Relaxed structures from a DFT study of Nb on Si's site at the C core of the basal 90° Shockley partial in SiC (P63mc)

They can include metastable forms and reference structures, such as a clean host or a free molecule. Learned potentials proposed many of the starting structures, and made any amorphous part.

The defect in the dipole's cell (C448NbSi447, net moment 1 μB), relaxed in r2SCAN:
896
Lattice="19.5304 -20.1947 -1.4829 17.7455 20.1947 1.5496 0 0 12.3107" pbc="T T T"
C 7.012 -2.978 -0.085
Si 5.333 -2.251 -0.106
C 19.103 -17.967 -0.038
Si 20.901 -17.343 -0.038
C 15.691 -15.425 -0.015
C 20.984 -15.449 -0.012
Si 17.464 -14.801 -0.01
Si 22.776 -14.825 -0.005
C 17.502 -12.908 0.013
C 22.815 -12.92 0.022
Si 15.74 -12.276 0.014
Si 21.042 -12.285 0.02
Si 26.387 -12.313 0.045
C 10.434 -10.415 0.026
C 15.741 -10.397 0.034
C 21.053 -10.39 0.04
Si 13.97 -9.779 0.035
Si 19.274 -9.76 0.041
Si 24.618 -9.747 0.049
C 8.651 -7.951 0.006
Si 10.424 -7.356 0.039
C 31.81 -5.316 0.025
Si 6.935 -4.851 -0.034
Si 28.178 -4.575 0.035
C 33.734 -2.81 -0.011
C 28.169 -2.601 0.001
Si 31.966 -2.149 -0.025
C 26.397 -10.395 0.051
C 13.945 -7.901 0.053
C 19.251 -7.864 0.061
C 24.615 -7.83 0.065
C 29.969 -7.824 0.05
Si 15.699 -7.259 0.062
Si 21.023 -7.231 0.067
Si 26.398 -7.177 0.066
C 10.414 -5.507 0.062
C 15.646 -5.376 0.087
C 20.968 -5.34 0.089
C 26.383 -5.256 0.081
Si 12.141 -4.819 0.086
Si 17.393 -4.728 0.092
Si 22.737 -4.694 0.096
C 12.085 -2.934 0.134
C 17.278 -2.837 0.117
C 22.62 -2.8 0.127
Si 15.482 -2.221 0.127
Si 20.793 -2.189 0.121
Si 26.225 -2.076 0.133
C 20.576 -0.306 0.141
Si 18.769 0.319 0.131
Si 10.322 -2.407 0.157
C 15.254 -0.336 0.154
Si 13.427 0.277 0.199
Si 24.047 0.368 0.198
C 25.842 -0.221 0.303
C 9.898 -0.573 0.452
C 8.31 -0.557 1.099
C 29.622 -0.195 1.302
C 4.437 -2.872 1.445
Si 7.891 -2.39 1.441
Si 2.713 -2.207 1.445
C 2.932 -0.313 1.407
Si 4.76 0.296 1.362
Si 31.412 0.386 1.423
C 4.938 2.186 1.427
Si 6.777 2.77 1.437
Si 18.245 -17.331 1.504
C 23.657 -15.469 1.53
C 18.329 -15.44 1.525
Si 14.835 -14.777 1.527
Si 20.111 -14.811 1.53
C 14.86 -12.895 1.549
Si 7.77 -7.349 1.537
C 7.781 -5.493 1.52
C 30.998 -2.759 1.528
Si 34.668 -2.183 1.521
Si 29.208 -2.051 1.499
C 34.879 -0.29 1.486
Si 36.683 0.336 1.497
C 31.588 2.274 1.497
Si 33.361 2.882 1.51
Si 28.168 3.02 1.526
C 6.819 4.678 1.493
C 28.181 4.868 1.542
Si 29.95 5.45 1.539
C 12.195 9.778 1.549
Si 10.422 10.439 1.542
Si 15.765 10.406 1.549
C 15.795 12.309 1.526
C 21.1 12.284 1.526
Si 17.58 12.933 1.522
Si 22.872 12.888 1.532
Si 12.237 12.976 1.526
C 17.642 14.826 1.501
C 22.909 14.765 1.509
Si 14.096 15.487 1.499
Si 19.433 15.456 1.495
C 19.554 17.353 1.465
Si 17.81 17.999 1.466
C 20.152 -12.912 1.554
C 25.487 -12.944 1.576
Si 13.096 -12.272 1.551
Si 18.385 -12.282 1.555
Si 23.712 -12.294 1.567
C 13.095 -10.406 1.568
C 18.391 -10.394 1.576
C 23.725 -10.388 1.583
Si 11.322 -9.807 1.566
Si 16.617 -9.765 1.577
Si 21.942 -9.754 1.583
Si 27.288 -9.746 1.594
C 11.307 -7.945 1.577
C 16.59 -7.875 1.597
C 21.928 -7.851 1.603
C 27.294 -7.818 1.601
Si 13.058 -7.298 1.593
Si 18.353 -7.243 1.604
Si 23.706 -7.209 1.607
Si 29.077 -7.17 1.589
C 13.021 -5.425 1.62
C 18.296 -5.356 1.627
C 23.665 -5.311 1.628
C 29.091 -5.235 1.576
Si 9.544 -4.916 1.602
Si 14.754 -4.753 1.63
Si 20.054 -4.715 1.633
Si 30.923 -4.659 1.561
Si 25.445 -4.646 1.631
C 10.508 2.085 1.648
C 21.25 2.223 1.649
C 26.432 2.389 1.64
Si 12.302 2.768 1.648
Si 17.699 2.832 1.642
Si 22.987 2.874 1.648
C 12.233 4.671 1.604
C 17.612 4.72 1.613
C 22.921 4.759 1.614
Si 8.625 5.288 1.561
Si 14.016 5.329 1.604
Si 19.376 5.358 1.61
Si 24.664 5.43 1.598
C 8.634 7.22 1.554
C 13.983 7.237 1.578
C 19.333 7.25 1.587
C 24.643 7.301 1.58
C 29.957 7.32 1.56
Si 12.197 7.864 1.569
Si 17.551 7.875 1.579
Si 22.868 7.894 1.582
Si 28.183 7.921 1.564
C 17.539 9.767 1.555
C 22.857 9.767 1.566
Si 21.087 10.396 1.557
Si 26.403 10.381 1.569
C 9.558 -3.086 1.667
C 14.653 -2.861 1.663
C 19.934 -2.822 1.657
C 25.351 -2.747 1.669
Si 12.869 -2.261 1.682
Si 18.126 -2.204 1.657
Si 23.487 -2.158 1.67
C 17.919 -0.319 1.672
C 23.219 -0.281 1.723
Si 16.105 0.306 1.684
Si 21.419 0.334 1.684
C 15.936 2.199 1.651
C 12.577 -0.378 1.765
Si 10.705 0.186 1.892
Si 26.624 0.543 1.884
Si 7.493 0.21 2.746
Si 28.833 0.548 2.806
C 5.621 -0.356 2.872
C 19.103 -17.967 3.04
Si 20.901 -17.343 3.04
Si 6.936 -4.85 3.044
C 7.012 -2.976 2.993
Si 5.334 -2.249 2.971
C 32.237 -0.263 2.976
Si 2.073 0.325 2.955
Si 34.036 0.35 3.02
C 7.685 2.107 2.966
C 2.241 2.216 2.979
C 34.206 2.24 3.046
C 29.01 2.394 3.042
Si 4.055 2.829 2.974
Si 30.769 2.943 3.044
Si 5.929 5.334 3.033
C 14.972 14.843 3.041
C 20.287 14.812 3.038
Si 22.069 15.425 3.038
Si 16.774 15.469 3.034
C 16.894 17.366 3.01
C 15.691 -15.425 3.062
C 20.984 -15.449 3.065
Si 17.464 -14.801 3.068
Si 22.776 -14.825 3.072
C 17.502 -12.908 3.09
C 22.815 -12.92 3.099
Si 15.739 -12.276 3.092
Si 21.042 -12.286 3.098
Si 26.387 -12.313 3.123
C 10.441 -10.416 3.1
C 15.74 -10.397 3.111
C 21.053 -10.39 3.118
C 26.397 -10.395 3.129
Si 13.968 -9.779 3.112
Si 19.274 -9.76 3.119
Si 24.618 -9.747 3.127
C 8.655 -7.951 3.081
C 13.944 -7.901 3.13
C 19.251 -7.864 3.139
C 24.615 -7.83 3.143
C 29.97 -7.824 3.128
Si 10.426 -7.356 3.115
Si 15.699 -7.259 3.139
Si 21.023 -7.231 3.145
Si 26.398 -7.177 3.144
C 10.416 -5.507 3.139
C 31.811 -5.316 3.103
Si 28.178 -4.575 3.113
C 33.735 -2.81 3.067
C 28.169 -2.601 3.078
Si 31.967 -2.149 3.053
Si 9.543 2.693 3.139
C 9.526 4.627 3.118
C 14.931 4.707 3.149
C 25.547 4.831 3.138
C 30.814 4.816 3.072
Si 11.318 5.296 3.133
Si 16.705 5.349 3.145
Si 22.029 5.38 3.148
Si 27.302 5.465 3.092
C 11.306 7.22 3.11
C 16.661 7.247 3.118
C 21.993 7.267 3.125
C 27.297 7.326 3.102
Si 9.527 7.866 3.094
Si 14.876 7.871 3.112
Si 20.214 7.88 3.117
Si 25.522 7.912 3.115
C 9.532 9.789 3.083
C 14.864 9.771 3.086
C 20.199 9.765 3.079
C 25.516 9.773 3.109
Si 13.093 10.417 3.082
Si 18.427 10.403 3.084
Si 23.741 10.387 3.1
C 13.12 12.329 3.066
C 18.453 12.3 3.063
C 23.742 12.26 3.076
Si 14.913 12.946 3.061
Si 20.23 12.922 3.057
C 15.646 -5.376 3.164
C 20.968 -5.34 3.167
C 26.383 -5.256 3.158
Si 12.142 -4.819 3.163
Si 17.393 -4.729 3.17
Si 22.737 -4.694 3.174
C 12.086 -2.934 3.211
C 17.278 -2.837 3.195
C 22.62 -2.8 3.204
Si 10.323 -2.406 3.234
Si 15.482 -2.22 3.204
Si 20.793 -2.189 3.199
Si 26.225 -2.076 3.21
C 15.254 -0.336 3.232
C 20.576 -0.306 3.219
Si 18.769 0.32 3.209
C 13.243 2.169 3.2
C 18.604 2.211 3.185
C 23.868 2.259 3.193
Si 15.017 2.815 3.185
Si 20.357 2.845 3.181
Si 25.571 2.969 3.177
C 20.276 4.73 3.152
Si 13.427 0.277 3.277
Si 24.047 0.368 3.275
C 25.842 -0.221 3.38
C 9.899 -0.572 3.529
C 8.312 -0.555 4.176
C 29.621 -0.195 4.38
Si 4.76 0.296 4.44
C 4.438 -2.866 4.521
Si 7.894 -2.386 4.517
Si 2.713 -2.207 4.524
C 2.931 -0.313 4.486
Si 31.412 0.386 4.501
C 4.938 2.187 4.505
Si 6.777 2.77 4.514
C 19.552 17.362 4.538
Si 17.808 18.002 4.543
C 18.005 19.897 4.518
Si 18.245 -17.331 4.582
C 23.657 -15.469 4.607
C 18.329 -15.44 4.603
Si 14.835 -14.777 4.605
Si 20.111 -14.811 4.608
C 14.86 -12.895 4.627
C 20.152 -12.912 4.632
Si 13.096 -12.273 4.629
Si 18.385 -12.282 4.633
Si 23.712 -12.294 4.644
C 13.094 -10.406 4.646
Si 11.321 -9.807 4.644
Si 7.776 -7.348 4.614
C 7.784 -5.491 4.598
Si 30.923 -4.659 4.639
C 30.998 -2.759 4.605
Si 34.669 -2.184 4.6
Si 29.208 -2.051 4.577
C 34.88 -0.29 4.564
Si 36.683 0.337 4.575
C 31.588 2.274 4.575
Si 33.361 2.882 4.587
Si 28.168 3.019 4.603
C 6.819 4.678 4.571
C 28.181 4.867 4.618
Si 8.625 5.288 4.638
Si 29.951 5.45 4.616
C 8.634 7.22 4.633
C 29.959 7.319 4.636
Si 12.2 7.865 4.647
Si 28.186 7.92 4.641
C 12.2 9.779 4.627
C 17.512 9.769 4.612
C 22.856 9.769 4.645
Si 10.425 10.439 4.621
Si 15.753 10.408 4.616
Si 21.079 10.394 4.602
Si 26.413 10.38 4.64
C 15.791 12.311 4.602
C 21.097 12.286 4.597
Si 17.576 12.936 4.595
Si 22.873 12.888 4.609
Si 12.238 12.976 4.604
C 17.64 14.83 4.576
C 22.909 14.766 4.587
Si 14.097 15.486 4.577
Si 19.428 15.47 4.565
C 25.487 -12.944 4.654
C 18.39 -10.394 4.653
C 23.725 -10.388 4.661
Si 16.616 -9.765 4.654
Si 21.942 -9.754 4.661
Si 27.289 -9.746 4.672
C 11.306 -7.945 4.655
C 16.59 -7.876 4.675
C 21.928 -7.851 4.68
C 27.294 -7.818 4.679
Si 13.057 -7.298 4.671
Si 18.353 -7.243 4.681
Si 23.706 -7.209 4.685
Si 29.077 -7.17 4.666
C 13.021 -5.425 4.698
C 18.296 -5.356 4.704
C 23.665 -5.311 4.706
C 29.091 -5.235 4.654
Si 9.547 -4.915 4.679
Si 14.754 -4.753 4.708
Si 20.054 -4.715 4.71
Si 25.445 -4.646 4.709
C 9.56 -3.085 4.744
C 14.652 -2.86 4.741
C 19.934 -2.822 4.735
C 25.351 -2.746 4.747
Si 18.125 -2.203 4.735
Si 23.486 -2.158 4.748
C 17.919 -0.318 4.749
C 10.509 2.086 4.726
C 15.935 2.198 4.729
C 21.249 2.226 4.726
C 26.433 2.387 4.716
Si 12.302 2.769 4.726
Si 17.698 2.832 4.719
Si 22.987 2.874 4.725
C 12.234 4.672 4.682
C 17.609 4.719 4.69
C 22.921 4.759 4.69
Si 14.018 5.33 4.681
Si 19.373 5.353 4.682
Si 24.665 5.43 4.676
C 13.987 7.239 4.656
C 19.326 7.239 4.65
C 24.644 7.301 4.659
Si 17.547 7.876 4.651
Si 22.869 7.896 4.66
Si 12.869 -2.26 4.76
C 12.577 -0.378 4.843
C 23.219 -0.28 4.8
Si 16.105 0.306 4.761
Si 21.418 0.336 4.761
Si 10.705 0.187 4.97
Si 26.624 0.542 4.961
Si 7.493 0.21 5.824
Si 28.833 0.547 5.884
Si 5.335 -2.247 6.05
C 5.621 -0.355 5.951
Si 2.073 0.325 6.034
C 7.685 2.108 6.044
C 20.117 9.729 6.048
C 19.103 -17.967 6.118
Si 20.901 -17.343 6.118
C 15.691 -15.425 6.14
C 20.984 -15.449 6.143
Si 17.464 -14.801 6.145
Si 6.947 -4.836 6.122
C 7.018 -2.967 6.07
C 33.736 -2.811 6.145
Si 31.967 -2.149 6.13
C 32.237 -0.263 6.053
Si 34.036 0.35 6.097
C 2.241 2.216 6.057
C 34.206 2.24 6.124
C 29.01 2.393 6.12
Si 4.055 2.829 6.052
Si 30.769 2.943 6.121
C 30.814 4.816 6.149
Si 5.929 5.334 6.111
Si 18.393 10.405 6.138
C 13.122 12.329 6.145
C 18.452 12.306 6.135
Si 14.916 12.946 6.14
Si 20.226 12.963 6.11
C 14.974 14.842 6.12
C 20.28 14.841 6.104
Si 22.071 15.434 6.114
Si 16.777 15.468 6.114
C 16.896 17.366 6.088
Si 22.776 -14.825 6.15
C 17.501 -12.908 6.168
C 22.815 -12.92 6.177
Si 15.739 -12.276 6.169
Si 21.042 -12.286 6.175
Si 26.387 -12.313 6.2
C 10.44 -10.417 6.181
C 15.74 -10.397 6.189
C 21.053 -10.39 6.195
C 26.397 -10.395 6.207
Si 13.967 -9.779 6.19
Si 19.273 -9.76 6.196
Si 24.618 -9.747 6.204
C 8.653 -7.951 6.161
C 13.944 -7.901 6.208
C 19.251 -7.864 6.217
C 24.615 -7.83 6.22
C 29.97 -7.824 6.206
Si 10.425 -7.356 6.194
Si 15.698 -7.259 6.217
Si 21.023 -7.231 6.222
Si 26.398 -7.177 6.221
C 10.415 -5.507 6.218
C 15.646 -5.376 6.242
C 20.968 -5.34 6.244
C 26.383 -5.256 6.236
C 31.811 -5.316 6.181
Si 12.142 -4.819 6.241
Si 17.393 -4.729 6.247
Si 28.178 -4.575 6.191
C 28.169 -2.601 6.156
Si 9.544 2.693 6.217
C 9.526 4.627 6.196
C 14.933 4.709 6.227
C 20.274 4.734 6.229
C 25.55 4.826 6.213
Si 11.318 5.297 6.211
Si 16.707 5.351 6.223
Si 22.03 5.378 6.225
Si 27.304 5.463 6.169
C 11.307 7.22 6.188
C 16.667 7.251 6.198
C 21.995 7.269 6.202
C 27.303 7.323 6.178
Si 9.528 7.866 6.172
Si 14.88 7.873 6.191
Si 20.208 7.864 6.18
Si 25.529 7.909 6.192
C 9.533 9.789 6.16
C 14.874 9.773 6.168
C 25.54 9.771 6.177
Si 13.098 10.417 6.163
Si 23.771 10.381 6.17
C 23.75 12.259 6.151
Si 22.737 -4.693 6.251
C 12.085 -2.934 6.289
C 17.278 -2.836 6.272
C 22.62 -2.8 6.282
Si 10.322 -2.406 6.312
Si 15.482 -2.22 6.282
Si 20.793 -2.189 6.276
Si 26.225 -2.076 6.288
C 15.254 -0.336 6.309
C 20.576 -0.306 6.296
Si 18.769 0.32 6.286
C 13.244 2.17 6.278
C 18.604 2.212 6.262
C 23.868 2.257 6.27
Si 15.018 2.816 6.262
Si 20.357 2.847 6.259
Si 25.572 2.966 6.253
Si 13.427 0.278 6.355
Si 24.047 0.367 6.352
C 25.842 -0.221 6.457
C 9.898 -0.572 6.607
C 8.311 -0.553 7.256
C 29.622 -0.195 7.458
Si 4.76 0.296 7.518
C 4.438 -2.866 7.601
Si 7.893 -2.385 7.598
Si 2.713 -2.207 7.604
C 2.931 -0.313 7.564
C 34.88 -0.29 7.641
Si 31.412 0.386 7.579
C 4.938 2.187 7.583
Si 6.777 2.77 7.592
C 6.819 4.678 7.649
C 19.554 17.358 7.622
Si 17.81 18 7.622
C 18.006 19.896 7.596
Si 18.245 -17.331 7.659
C 23.657 -15.469 7.685
C 18.329 -15.44 7.681
Si 14.835 -14.777 7.683
Si 20.111 -14.811 7.686
C 14.861 -12.895 7.705
C 20.152 -12.912 7.71
C 25.487 -12.944 7.732
Si 13.096 -12.273 7.707
Si 18.385 -12.282 7.711
Si 23.712 -12.294 7.722
C 13.094 -10.406 7.725
C 18.39 -10.394 7.731
C 23.725 -10.388 7.739
Si 11.321 -9.807 7.725
Si 16.616 -9.765 7.732
Si 21.942 -9.754 7.739
Si 27.289 -9.746 7.749
C 11.306 -7.945 7.734
Si 7.775 -7.346 7.694
Si 13.057 -7.298 7.749
Si 29.077 -7.17 7.744
C 7.785 -5.49 7.676
C 29.091 -5.235 7.731
Si 30.923 -4.659 7.717
C 30.998 -2.759 7.683
Si 34.669 -2.184 7.677
Si 29.208 -2.051 7.654
Si 36.683 0.336 7.652
C 31.587 2.274 7.652
Si 33.361 2.882 7.665
Si 28.168 3.018 7.681
C 28.182 4.866 7.697
Si 8.625 5.288 7.716
Si 29.951 5.449 7.694
C 8.634 7.22 7.71
C 13.988 7.239 7.734
C 19.336 7.252 7.74
C 24.665 7.28 7.738
C 29.96 7.318 7.715
Si 12.201 7.864 7.725
Si 17.555 7.878 7.734
Si 22.894 7.868 7.737
Si 28.186 7.919 7.72
C 23.012 9.719 7.736
C 12.201 9.778 7.705
C 17.544 9.772 7.712
Si 10.425 10.439 7.698
Si 15.767 10.408 7.705
Nb 21.075 10.417 7.734
Si 26.412 10.379 7.725
C 15.797 12.31 7.682
C 21.106 12.463 7.66
Si 17.582 12.932 7.676
Si 22.897 12.926 7.674
Si 12.239 12.975 7.682
C 17.644 14.826 7.657
C 22.925 14.795 7.664
Si 14.098 15.486 7.655
Si 19.433 15.463 7.653
C 16.59 -7.876 7.753
C 21.928 -7.851 7.758
C 27.294 -7.818 7.756
Si 18.353 -7.243 7.759
Si 23.706 -7.209 7.763
C 13.021 -5.425 7.776
C 18.296 -5.356 7.782
C 23.665 -5.31 7.783
Si 9.547 -4.915 7.758
Si 14.754 -4.753 7.786
Si 20.054 -4.715 7.788
Si 25.445 -4.646 7.786
C 9.56 -3.084 7.822
C 14.652 -2.861 7.818
C 19.934 -2.822 7.812
C 25.351 -2.746 7.824
Si 12.869 -2.26 7.838
Si 18.126 -2.203 7.812
Si 23.486 -2.158 7.825
C 17.919 -0.319 7.827
Si 16.105 0.307 7.839
Si 21.418 0.335 7.839
C 10.509 2.086 7.804
C 15.936 2.199 7.807
C 21.249 2.226 7.803
C 26.432 2.387 7.795
Si 12.302 2.769 7.803
Si 17.699 2.833 7.797
Si 22.988 2.873 7.802
C 12.235 4.672 7.76
C 17.612 4.722 7.768
C 22.924 4.758 7.768
Si 14.018 5.33 7.759
Si 19.376 5.358 7.764
Si 24.674 5.418 7.755
C 12.577 -0.378 7.92
C 23.219 -0.28 7.878
Si 10.705 0.186 8.048
Si 26.624 0.542 8.039
Si 7.493 0.21 8.902
C 5.621 -0.356 9.029
Si 28.833 0.547 8.961
C 7.012 -2.976 9.148
Si 5.334 -2.249 9.128
C 32.237 -0.263 9.131
Si 2.073 0.325 9.112
C 7.685 2.108 9.122
C 2.241 2.216 9.135
Si 4.055 2.829 9.13
C 19.103 -17.967 9.196
Si 20.901 -17.343 9.196
C 15.691 -15.425 9.218
C 20.984 -15.449 9.221
Si 17.464 -14.801 9.223
Si 22.776 -14.825 9.228
C 17.502 -12.908 9.246
Si 15.739 -12.276 9.247
C 8.654 -7.95 9.241
Si 6.936 -4.85 9.199
C 33.735 -2.811 9.222
C 28.169 -2.601 9.234
Si 31.967 -2.149 9.208
Si 34.036 0.35 9.175
C 34.206 2.24 9.201
C 29.01 2.393 9.198
Si 30.768 2.943 9.199
C 30.814 4.816 9.228
Si 5.929 5.334 9.189
Si 27.305 5.463 9.248
Si 9.528 7.866 9.249
C 9.533 9.789 9.237
C 14.874 9.771 9.248
Si 13.098 10.417 9.241
C 13.123 12.329 9.223
C 18.458 12.296 9.221
C 23.745 12.265 9.229
Si 14.917 12.945 9.218
Si 20.227 12.947 9.222
C 14.975 14.842 9.197
C 20.283 14.835 9.208
Si 22.071 15.433 9.196
Si 16.778 15.467 9.192
C 16.895 17.365 9.167
C 22.815 -12.92 9.255
Si 21.042 -12.285 9.253
Si 26.387 -12.313 9.278
C 10.445 -10.416 9.265
C 15.74 -10.397 9.267
C 21.053 -10.39 9.273
C 26.397 -10.395 9.284
Si 13.968 -9.779 9.268
Si 19.274 -9.76 9.274
Si 24.618 -9.747 9.282
C 13.944 -7.901 9.286
C 19.251 -7.864 9.294
C 24.615 -7.83 9.298
C 29.97 -7.824 9.283
Si 10.426 -7.355 9.273
Si 15.699 -7.259 9.295
Si 21.023 -7.231 9.3
Si 26.398 -7.177 9.299
C 10.416 -5.506 9.296
C 15.646 -5.376 9.32
C 20.968 -5.34 9.322
C 26.383 -5.256 9.314
C 31.811 -5.316 9.258
Si 12.142 -4.819 9.319
Si 17.393 -4.729 9.325
Si 22.737 -4.693 9.329
Si 28.178 -4.575 9.268
C 17.278 -2.837 9.35
C 18.604 2.211 9.34
C 23.868 2.257 9.348
Si 9.544 2.693 9.294
Si 15.017 2.816 9.34
Si 20.356 2.846 9.337
Si 25.572 2.965 9.334
C 9.526 4.627 9.273
C 14.933 4.708 9.305
C 20.274 4.732 9.311
C 25.55 4.825 9.297
Si 11.318 5.297 9.288
Si 16.707 5.349 9.302
Si 22.032 5.374 9.305
C 11.307 7.22 9.265
C 16.668 7.249 9.277
C 21.996 7.26 9.281
C 27.305 7.323 9.259
Si 20.201 7.834 9.306
Si 14.881 7.871 9.27
Si 25.532 7.909 9.274
C 25.551 9.771 9.281
Si 18.407 10.396 9.272
Si 23.787 10.387 9.277
C 12.086 -2.934 9.367
C 22.62 -2.8 9.36
Si 10.323 -2.406 9.39
Si 15.482 -2.22 9.359
Si 20.793 -2.189 9.354
Si 26.225 -2.076 9.366
C 15.254 -0.336 9.387
C 20.576 -0.306 9.374
Si 13.427 0.277 9.432
Si 18.769 0.319 9.364
Si 24.047 0.367 9.43
C 13.243 2.17 9.355
C 20.125 9.684 9.4
C 25.842 -0.221 9.535
C 9.898 -0.573 9.685
C 8.31 -0.557 10.332
C 29.621 -0.195 10.535
C 2.932 -0.313 10.642
Si 4.76 0.296 10.596
Si 18.245 -17.331 10.737
C 4.437 -2.872 10.678
Si 7.891 -2.39 10.674
Si 2.713 -2.207 10.682
Si 29.208 -2.051 10.732
C 34.88 -0.29 10.719
Si 36.683 0.336 10.73
Si 31.412 0.386 10.656
C 4.938 2.187 10.661
C 31.587 2.274 10.73
Si 6.777 2.77 10.67
Si 33.361 2.882 10.743
C 6.819 4.678 10.726
C 17.642 14.827 10.736
C 22.909 14.766 10.741
Si 14.097 15.486 10.733
Si 19.431 15.467 10.736
C 19.552 17.361 10.703
Si 17.809 18.002 10.701
C 18.005 19.896 10.673
C 23.657 -15.469 10.763
C 18.329 -15.44 10.758
Si 14.835 -14.777 10.761
Si 20.111 -14.811 10.763
C 14.861 -12.895 10.783
C 20.152 -12.912 10.787
C 25.487 -12.944 10.809
Si 13.096 -12.272 10.786
Si 18.385 -12.282 10.788
Si 23.712 -12.294 10.8
C 13.096 -10.406 10.804
C 18.391 -10.394 10.809
C 23.725 -10.388 10.816
Si 11.324 -9.806 10.804
Si 16.617 -9.765 10.81
Si 21.942 -9.754 10.816
Si 27.288 -9.746 10.826
C 11.307 -7.945 10.812
C 16.59 -7.875 10.83
C 21.928 -7.851 10.835
C 27.294 -7.818 10.834
Si 7.77 -7.349 10.771
Si 13.058 -7.298 10.827
Si 18.353 -7.243 10.836
Si 23.706 -7.209 10.84
Si 29.077 -7.17 10.821
C 7.781 -5.493 10.753
C 29.091 -5.235 10.809
Si 9.544 -4.916 10.835
Si 30.922 -4.659 10.794
C 30.998 -2.758 10.76
Si 34.668 -2.184 10.755
Si 28.168 3.019 10.759
C 12.234 4.671 10.837
C 17.607 4.714 10.847
C 22.922 4.756 10.847
C 28.182 4.867 10.776
Si 8.625 5.288 10.793
Si 14.018 5.33 10.837
Si 24.665 5.429 10.832
Si 29.951 5.45 10.773
C 8.634 7.22 10.787
C 13.987 7.238 10.811
C 19.323 7.221 10.842
C 24.646 7.3 10.813
C 29.96 7.319 10.794
Si 12.2 7.864 10.802
Si 17.549 7.869 10.819
Si 22.87 7.893 10.815
Si 28.187 7.921 10.799
C 12.2 9.778 10.782
C 17.521 9.763 10.806
C 22.86 9.768 10.801
Si 10.425 10.439 10.776
Si 15.758 10.405 10.789
Si 21.081 10.391 10.827
Si 26.419 10.381 10.811
C 15.796 12.309 10.76
C 21.098 12.282 10.757
Si 17.582 12.933 10.758
Si 22.874 12.888 10.764
Si 12.239 12.975 10.759
C 13.022 -5.424 10.854
C 18.296 -5.356 10.86
C 23.665 -5.311 10.861
Si 14.754 -4.753 10.863
Si 20.054 -4.715 10.866
Si 25.445 -4.646 10.864
C 9.558 -3.086 10.9
C 14.653 -2.86 10.896
C 19.934 -2.822 10.89
C 25.351 -2.746 10.902
Si 12.869 -2.261 10.916
Si 18.126 -2.203 10.89
Si 23.487 -2.158 10.903
C 17.919 -0.319 10.904
Si 16.104 0.305 10.917
Si 21.418 0.335 10.917
C 10.509 2.085 10.882
C 15.934 2.196 10.885
C 21.249 2.225 10.881
C 26.432 2.386 10.874
Si 12.302 2.768 10.881
Si 17.697 2.829 10.875
Si 22.988 2.873 10.881
Si 19.372 5.343 10.853
C 12.577 -0.378 10.998
C 23.219 -0.281 10.956
Si 10.705 0.186 11.125
Si 26.624 0.542 11.118
Si 7.493 0.208 11.979
Si 28.834 0.547 12.04
C 5.62 -0.358 12.106
C 32.237 -0.262 12.209
Si 2.073 0.325 12.189
C 7.684 2.106 12.2
C 2.241 2.216 12.212
Si 4.055 2.829 12.207
C 16.894 17.365 12.244
Si 34.036 0.35 12.253
C 34.206 2.24 12.279
C 29.01 2.393 12.276
Si 30.769 2.943 12.277
C 30.815 4.816 12.306
Si 5.929 5.334 12.266
Si 27.302 5.465 12.325
C 11.306 7.22 12.342
C 27.298 7.326 12.335
Si 9.527 7.866 12.327
Si 14.876 7.87 12.349
Si 25.523 7.912 12.348
C 9.532 9.789 12.315
C 14.867 9.77 12.328
C 25.517 9.774 12.343
Si 13.094 10.417 12.32
Si 18.43 10.4 12.329
Si 23.743 10.386 12.337
C 13.122 12.329 12.301
C 18.455 12.298 12.299
C 23.742 12.26 12.31
Si 14.916 12.945 12.296
Si 20.232 12.921 12.295
C 14.973 14.842 12.275
C 20.288 14.811 12.274
Si 22.07 15.425 12.271
Si 16.775 15.467 12.27
C 13.243 2.169 12.433
C 18.604 2.21 12.418
C 23.868 2.258 12.426
Si 9.543 2.693 12.372
Si 15.017 2.815 12.418
Si 20.358 2.843 12.417
Si 25.571 2.969 12.41
C 9.526 4.627 12.351
C 14.931 4.706 12.383
C 20.277 4.726 12.391
C 25.547 4.831 12.371
Si 11.318 5.296 12.366
Si 16.704 5.347 12.38
Si 22.03 5.377 12.381
C 16.661 7.245 12.357
C 21.994 7.265 12.358
Si 20.214 7.873 12.36
C 20.201 9.76 12.355
C 18.007 19.895 13.751
